Simulation summary

r2SCAN meta-GGA run on alpha-quartz SiO2 (P3221), F on O's site next to a vacancy of Si, charge -3 finished: net Bader charge of one silicon atom located 4.5 Å from the centre of the defect = 3.24 e, net Bader charge of one oxygen atom located 4.6 Å from the centre of the defect = -1.61 e, net Bader charge of one oxygen atom located 4.8 Å from the centre of the defect = -1.61 e, net Bader charge of one silicon atom located 5.7 Å from the centre of the defect = 3.18 e, net Bader charge of one oxygen atom located 6.0 Å from the centre of the defect = -1.60 e